With LDA, we obtain for Cu substituting for Co (next to 8 Co and 4 Ta) in TaNbCo6 (P4/mmm) (16.7% Cu) a total magnetization of the cell of 0.002 μB and a largest atomic spin magnetic moment of 0.001 μB.